| Formula | Space group | Case | Method | Remark | Reduction in lattice thermal conductivity at 300 K [%] | Defect contribution to the thermal resistivity at 300 K [m K/kW] |
|---|---|---|---|---|---|---|
| 4H-SiC | P63mc | Zn on C's site, 4H polytype, hexagonal (h) C site, charge +1, 3 unpaired electrons, no free-carrier scattering, 1e20 defects/cm³, averaged over directions | PBEsol (partly with r²SCAN force constants) + T-matrix and Boltzmann transport | the same calculation in r2SCAN missed its lab check on dopants that give free carriers; the defect's scattering is probably a little low; leaves out scattering by the defect's spin or reorientation; from a small supercell, whose images affect the defect strongly | 63 | 4.0 |
| zinc-blende GaAs | #216 | zinc dopant on a gallium site, N$_{defect}$ = 1e20 cm^-3, charge state -1, free-carrier scattering omitted | r²SCAN + T-matrix and Boltzmann transport | this method missed its lab check on dopants that give free carriers; the defect's scattering is probably a little low; the change in the bonds probably reaches beyond the atoms calculated | 9.3 | 2.4 |